crystal; functional; remark; segregation energy from the same defect in bulk TiN (negative if bound) [eV]
diffusion of the N self-interstitial along the Σ9 (221)[1-10] symmetric tilt grain boundary in rock-salt TiN; PBEsol; not checked against measurements; -4.98